| formula | method | thermal ionization energy of the first trapped electron [eV] | relaxation energy E<sub>rel</sub> of the first electron [eV] |
|---|---|---|---|
| HfO<sub>2</sub> containing a three-coordinate vacancy with Δμ(O) set to −3 eV | r2SCAN (Freysoldt) | 1.84 | 1.11 |